{"formula": "isolated Y atom on substrate-free 1T-PtS2 single layer with a cross-layer S vacancy pair on nearest-neighbour top and bottom sites", "xc": "r2SCAN+rVV10", "remark": "this method missed its lab check; the empty opening is metastable", "energy relative to the free atom (at the transition state for passing through) [eV]": -5.97, "energy relative to bulk Y (at the transition state for passing through) [eV]": -1.64, "energy relative to an adatom on the pristine sheet (at the transition state for passing through) [eV]": -1.14}